Computed values

formula & space group & case & theory & remark & result \\
\hline
Hf(MeCp) adsorbed on Hf/N-terminated HfN(100) & - & - & rev-vdW-DF2 & this method missed its lab check & formation energy (reference species: Hf(s), CH$_{4}$(g), H$_{2}$(g)) 5.67 eV \\
transition state 3 of the Si(OSiH$_{3}$)$_{2}$(OH)-OH + H$_{2}$PO$_{4}$⁻ reaction in water (Si–O scission pathway, cluster model of SiO$_{2}$) & - & 3 further explicit waters, etchant at 1 mol/L, associative path; at this point: Si-O breaks & ωB97M-V/SMD//B3LYP-D4 & - & WBI of the Si–O bond to the leaving group 0.25; intrinsic atomic orbital partial charge on the central silicon atom 1.89 e; charge of the departing O atom in the intrinsic atomic orbital basis -0.75 e \\
aqueous conversion of [Cd(C2H7O7P2)(H2O)4]⁺ (octahedral, singlet, ligand bound by 1 alcohol OH and 1 phosphoryl O, protonated at coordinated alcohol O and phosphoryl O ×3) to [Cd(C2H7O7P2)(H2O)6]⁺ (capped trigonal prismatic, singlet, ligand bound by 1 phosphoryl O, protonated at alcohol O and phosphoryl O ×3) & - & balanced by liquid water; ligand, in any protonation state: 1-hydroxyethane-1,1-diphosphonate & ωB97M-V/SMD//B3LYP-D4 with 12 explicit outer waters and a learned potential's vibrations & not checked against measurements; unsure by about 10 kJ/mol & standard Gibbs energy change (ΔG°, 25 °C) 27.0 kJ/mol \\
gaseous WHCl3 & - & name: trichlorohydridotungsten & binary-encounter-Bethe (BEB) theory on G0W0 levels//ωB97X-D3(BJ) & not checked against measurements & Maxwellian electron-impact ionization rate coefficient at T$_{e}$ = 2 eV 4.4e-16 m³/s; Maxwellian electron-impact ionization rate coefficient at T$_{e}$ = 3 eV 3.5e-15 m³/s; Maxwellian electron-impact ionization rate coefficient at T$_{e}$ = 5 eV 2.3e-14 m³/s; Maxwellian electron-impact ionization rate coefficient at T$_{e}$ = 10 eV 1.2e-13 m³/s \\
hydroxylated monoclinic ZrO2(-111), with 4.5 bridging OH per nm² & - & reaction O-Zr(C5H5)(NMe2)2* + OH → O-Zr(C5H5)(NMe2)(OH)* + NMe2 (ligand's substitution by a radical; following O-H* + ZrCp(NMe2)3 → O-Zr(C5H5)(NMe2)2* + HNMe2; the grafted Zr is bonded to two O of the surface), 1.33 nm² cell & RPBE//r2SCAN+rVV10 & not checked against measurements & energy change on going from the separated reactants to the separated products -2.82 eV \\
quartz (silicon dioxide) & No. 154 & F-S pair (F$_\text{O}$–S$_\text{O}$), charge 0, spin 1/2, about C1 symmetry, nucleus: O with 2 Si at 1.61 to 1.62 Å, 1.62 Å from the atom with the most spin & HSE & this charge is never the stable one & site-projected net spin of p character (PAW sphere) 0.046 electrons \\
F/Si$_{0.5}$Ge$_{0.5}$(100)-(2×1) at a coverage of one F on each dimer atom & - & etch step (*Si)GeF3 + HF(g) → *SiH + GeF4(g) (HF breaking the last Ge-Si back bond; once the site has reacted with 2 F2), at the Ge that starts bonded to F at 1.70, F at 1.76, F at 1.76, F at 2.27 and Si at 2.37 Å, whose 2.37 Å bond breaks, 1.22 nm² cell & r2SCAN+rVV10 & this method missed its lab check on barriers; one random arrangement of the alloy & reaction barrier measured from the adsorbed initial state 1.92 eV; transition-state energy minus the sum of the isolated reactant energies 1.51 eV; overall activation energy (maximum energy rise from any state to any later state, desorption included) 1.92 eV \\
H-covered AlN(0001) & - & reaction N2H4(g) + H* → N2H3* + H2(g) (exchange with a surface group; the molecule's H atom bonds to the surface group's H atom, and the rest of the molecule stays on the surface) at a surface Al atom, H on three top atoms in four, 1.00 nm² cell & r2SCAN+rVV10 & - & zero-point vibrational energy (ZPVE) correction to the barrier from the adsorbed state -0.11 eV; ΔE$_{ZPE}$ of the TS, referenced to infinitely separated reactants 0.02 eV \\
Pb$_{2}$ZrTiO$_{6}$ (PZT 50/50) & No. 160 & Pt incorporated on the Zr sublattice (Pt$_\text{Zr}$), Δμ$_{i}$ = 0 for all elements, relative to the elemental phases & r2SCAN with HSE06 band edges & not checked against measurements & midgap formation energy 9.35 eV; energetically most favorable charge state, Fermi level halfway between VBM and CBM 0.00 e \\
amorphous mixed oxide of indium, gallium and zinc in the atomic proportions 1:1:2 & - & Ga atom (bonded to 5 O; to 4 O without the defect; 3.52 Å from the defect) at an O vacancy with one H 4.8 Å away (charge -1; as H on metal; the missing O was bonded to 1 In and 2 Zn; the metals nearest to the vacant site are In at 1.4 Å, Zn at 2.0 Å, Zn at 2.5 Å, Zn at 3.1 Å and Zn at 3.3 Å) & r²SCAN & not checked against measurements; a learned potential made the glass; metals trap two of the electrons, and in HSE06 such forms are almost never as stable as charge +1; without the cell's charged background, about 0.2 eV higher per unit of positive charge; with the core hole its sign may differ & initial-state Ga 1s core-level binding energy shift relative to the Ga average in the defect-free film -0.47 eV; initial-state Ga 1s core-level binding energy shift relative to the same atom in the defect-free structure -0.45 eV \\
Al_Zr defect near the interface between amorphous ZrO$_{2}$ and the amorphous Al$_{2}$O$_{3}$ beneath it & - & 4.7 Å into the amorphous ZrO2 from interface 1, at a site bonded to 6 O, Fermi level at the VBM of amorphous ZrO2, against fcc Al and hcp Zr & HISS & one site in one model; a hybrid's energy for a metal is a doubtful reference; not checked against measurements & formation energy, charge state 0 4.82 eV; formation energy, charge state -1 6.08 eV \\
layered hexagonal (held flat) Al0.75Sc0.25N with Mg on 8.33% of the cation sites and Si on 8.33% of the cation sites & - & stress-free, one quasi-random Al28Sc12Si4Mg4N48 cell & r2SCAN+rVV10 & - & cell volume per cation 21.29 Å^3; ratio of the c to the a lattice parameter 1.250 \\
α-aluminum oxide & - & Ca-Si pair (Ca$_\text{Al}$–Si$_\text{Al}$), charge +2, spin 1, about C1 symmetry, nucleus: O with 4 Al at 1.87 to 2.20 Å and 1 O at 2.15 Å, with the most spin & r2SCAN on HSE06 geometries & - & ¹⁷O quadrupole coupling constant -8.10 MHz; net spin within the atom's Voronoi cell 0.485 electrons \\
indium gallium oxide (amorphous, 1 In per 2 Ga) & - & Ga atom (bonded to 4 O; 3.59 Å from the defect) at an O vacancy holding two H (charge 0; as two H on metals; the missing O was bonded to 2 In and 1 Ga; nearest metals Ga at 1.9 Å, Ga at 2.7 Å, In at 2.9 Å, Ga at 3.2 Å and In at 3.3 Å) & r²SCAN & such values missed their lab check; a learned potential made the glass; the sign means little, as η is near 1 & ⁷¹Ga quadrupolar coupling constant C_Q -23.4 MHz; η (EFG) 0.92 \\
3C-silicon carbide & - & Sc incorporated on the Si sublattice (Sc$_\text{Si}$), 3C polytype, charge 0, spin 1/2, about C3v symmetry, nucleus: Si with 4 C at 1.88 to 1.89 Å, 3.3 Å from the atom with the most spin, mean of 3 alike & r2SCAN on HSE06 geometries & the isotropic part lacks core polarization & ²⁹Si isotropic hf coupling (A$_{xx}$ + A$_{yy}$ + A$_{zz}$)/3 3.22 MHz; ²⁹Si anisotropic HFCC A$_{aniso}$ (A∥ = A$_{iso}$ + 2A_aniso) -0.37 MHz \\
indium gallium oxide (amorphous, 1 In per 5 Ga) & - & Ga atom (with a share of the trapped electrons; neighbours O at 1.93, 1.98 and 1.98 Å; nearest metal In at 2.66 Å; 1.83 Å from the defect) at an O vacancy (charge 0; the missing O was bonded to 1 In and 2 Ga; nearest metals In at 1.8 Å, Ga at 1.8 Å, Ga at 3.0 Å, Ga at 3.1 Å and Ga at 3.5 Å) & r2SCAN ΔSCF & not checked against measurements; a learned potential made the glass & ΔE$_{B}$(Ga 2p) with respect to the pristine-film Ga average -0.02 eV \\
Mo(HI)NI adsorbed on Mo/N-terminated β-Mo2N(001) & - & - & rev-vdW-DF2 & this method missed its lab check; some starts fell apart, so it may be short-lived & formation energy ΔE$_{f}$ with respect to solid molybdenum and gaseous HI, NH$_{3}$ and H$_{2}$ -1.59 eV \\
TaB$_{2}$ (tantalum diboride) & No. 191 & vacancy-mediated Cd diffusion, substituting for Ta, as a complex with a vacant Ta site & optB86b-vdW on r2SCAN geometries & not checked against measurements; a structure wasn't relaxed in its final electronic state & solute–vacancy binding enthalpy at 0 K (positive when the pair is bound) 0.04 eV \\
a shorted capacitor of polar (Pca21) HfO2 (111) between Ru(0001) electrodes & - & 6 cation planes thick, hcp Ru strained to fit the film, abrupt single-domain model, polarization counted from cubic fluorite, with 1 O removed for each outermost cation at its top interface, polarized toward the top interface, at the interface that the polarization points away from & r2SCAN+rVV10 & not checked against measurements & 2D density of O(film)···Ru(electrode) close contacts 11.1 per nm²; shortest contact distance between film O and electrode Ru atoms 1.99 Å; average contact length d$_{avg}$ from oxygen in the film to ruthenium in the electrode 2.22 Å; 2D density of Hf(film)···Ru(electrode) close contacts 33.4 per nm²; shortest contact distance between film Hf and electrode Ru atoms 2.94 Å; average contact length d$_{avg}$ from hafnium in the film to ruthenium in the electrode 3.43 Å \\
ferroelectric Pca2_1 HfO$_{2}$(001) film sandwiched between Ti-terminated TiN(111) electrodes under short-circuit conditions & - & 8 cation planes thick, rock-salt TiN strained to fit the film, abrupt single-domain model, polarization counted from cubic fluorite, with 1/2 O removed for each outermost cation at its top interface, polarized away from the top interface & r2SCAN+rVV10 & not checked against measurements; includes any change in the interface's reconstruction & uncorrected energy cost of removing oxygen from the stoichiometric interface, with O$_{2}$ at 0 K as reference 5.82 eV per O removed \\
gaseous Zr(NH2)2(NMe2) & - & name: diamido(dimethylamido)zirconium & binary-encounter-Bethe (BEB) theory on G0W0 levels//ωB97X-D3(BJ) & not checked against measurements & total electron ionization cross section at 8 eV 0.748 Å²; total electron ionization cross section at 10 eV 1.69 Å²; total electron ionization cross section at 12 eV 3.06 Å²; total electron ionization cross section at 15 eV 5.43 Å²; total electron ionization cross section at 20 eV 9.78 Å²; total electron ionization cross section at 30 eV 15.5 Å² \\
InGaZnO$_{4}$ quenched into the amorphous state at 3 K ps⁻¹ & - & nearest metal to an H on metal at an O vacancy holding one H (charge -1; with two electrons trapped on metals) & r2SCAN ΔSCF & not checked against measurements; a learned potential made the glass; without the cell's charged background, about 0.2 eV higher per unit of positive charge; some sites may ionize in a larger cell; some sites include a lasting rearrangement of the glass; most sites are probably less stable than at charge +1 & mean shift in Zn 2p core-electron binding energy (ΔCEBE) across 14 sites where the atom is zinc, measured from that element's average in the defect-free film 0.05 eV; Zn 2p XPS binding-energy shift from the element's average in the defect-free film (lowest of 14 sites occupied by Zn) -0.43 eV; Zn 2p core-level binding energy shift relative to the Zn average in the defect-free film (maximum over 14 sites where the atom is Zn) 0.27 eV; mean Zn 2p binding-energy shift of the 11 sites coordinated by 3 O and 1 H, referenced to the mean for Zn in the defect-free film 0.11 eV; mean Zn 2p binding-energy shift of the 3 sites coordinated by 4 O and 1 H, referenced to the mean for Zn in the defect-free film -0.17 eV \\
the aqueous oxidation of the In-As bond of In(OH)2(H2O)-AsH2 (a cluster model of InAs) by H2O2 & - & no further explicit waters, etchant at 1 mol/L, multistep oxidation & ωB97M-V/C-PCM//B3LYP-D4 & this method missed its lab check; the change with temperature is unreliable; B3LYP-D4 and ωB97M-V disagree, so the saddle may be misplaced; probably too high, as this functional overestimates saddles with a long O-O bond; the metal has fewer neighbors than in many solids, so may react far more easily than its film; the metal may hold too few waters; ωB97M-V's barriers on metals are below measured ones & lg(k/s⁻¹) per bond from Eyring theory at 80 °C and c(etchant) = 1 mol/L -7.9 \\
Al$_{3}$Ir & No. 194 & isolated 1.07 nm thick (11$\bar{2}$0) slab, 5-layer slab at 300 K, current in the [0001] direction & PBEsol on rescaled r2SCAN geometries & not checked against measurements & width-normalised Sharvin conductance G$_{Sh}$/W 3.58 G₀/nm; specific ballistic conductance G$_{b}$/A 0.260 ×10¹⁵ S/m²; ballistic conductance per unit area relative to bulk 0.663; conductivity relative to bulk at the same constant relaxation time 0.504 \\
Re (rhenium) & No. 194 & isolated 2.9 nm thick (0001) slab, 13-atomic-layer-thick film & RPBE on rescaled r2SCAN geometries & not checked against measurements & excess energy with respect to bulk at 0 K 0.156 eV per atom; excess energy per unit nominal surface area at 0 K 2.43 J m⁻² \\
Zr (zirconium) & No. 194 & substitutional Cr dopant (Cr$_\text{Zr}$) & RPBE on r2SCAN geometries & not checked against measurements & Cr defect formation energy (reference: elemental bulk Cr) 0.96 eV \\
rutile GeO$_{2}$ (P42/mnm) containing 1.5×10²¹ cm⁻³ substitutional Nb on Ge sites (4.17% site fraction) & - & neutral dopants arranged periodically, fixed undoped r2SCAN cell, without spin-orbit interaction & LAK on r2SCAN geometries & not checked against measurements & E$_{V}$(doped) − E$_{V}$(undoped) with the host cores aligned -0.020 eV; fraction of spectral weight preserved at the valence band edge 99 %; percentage contribution of niobium to the valence band maximum (VBM) 0.1 %; VBM spin splitting (minority − majority) -0.001 eV; conduction-band shift ΔE$_{c}$ relative to the undoped crystal, aligned at the host cores 0.212 eV; CBM spectral weight 93 % \\
pristine (001) facet of C54-type TiSi$_{2}$ & - & surface Ti atom (bonded to H and 8 Si, and to Si of the adsorbate; level with the adsorbate-free surface's top heavy atom) beside intact adsorbed SiH2, adsorption density 0.64 nm⁻² & r2SCAN on r2SCAN+rVV10 geometries & the thin slab distorts; the surface is metastable, as it has a lower form & ground-state Bader charge of Ti 1.26 e; final-state Bader charge of Ti, including the core-hole charge 0.86 e \\
amorphous mixed oxide of indium, gallium and zinc in the atomic proportions 2:1:2 & - & O atom (neighbours Zn at 1.95 Å (which has 4 O), Ga at 2.02 Å (4 O), In at 2.18 Å (5 O), Zn at 2.23 Å (4 O); 2.81 Å from the defect) at an O vacancy holding one H (charge +1; as H on metal; the missing O was bonded to 1 Ga and 3 Zn; nearest metals Zn at 2.0 Å, Zn at 2.2 Å, Ga at 2.3 Å, Zn at 2.7 Å and Zn at 3.3 Å) & LAK on r2SCAN geometries & such values missed their lab check; a learned potential made the glass & ¹⁷O quadrupolar coupling constant C_Q 3.75 MHz; η (EFG) 0.70 \\
single adsorbed nickel atom on (111)-oriented platinum strained 1.5% in biaxial tension & - & - & transition-state theory on r2SCAN+rVV10 with PBEsol's prefactor & not checked against measurements; the slab's magnetism may be an artefact & hop frequency per pathway in the easiest direction at 25 °C 2.6e+08 s⁻¹; hop frequency per pathway in the easiest direction at 100 °C 1.8e+09 s⁻¹; hop frequency per pathway in the easiest direction at 250 °C 1.6e+10 s⁻¹; hop frequency per pathway in the easiest direction at 400 °C 5.2e+10 s⁻¹ \\
bare Ag(111) & - & ordered monolayer of the thiol C11H22S (R-SH → RS* + ½ H2, R = undec-10-enyl), 5.56 molecules per nm², 2 per cell & rev-vdW-DF2 & this kind of calculation missed its lab check; without the metal adatoms that real thiolates bind; such changes were mostly too negative & work-function modification Δϕ due to the coating -0.34 eV \\
HfZrO$_{4}$ (HZO) & No. 4 & C incorporated on the Hf sublattice (C$_\text{Hf}$), ordered alloy & DD-RSH-CAM & this charge state isn't settled & minimum C–O interatomic distance in charge state +4 1.26 Å; displacement of C from the lattice site in charge state +4 1.33 Å \\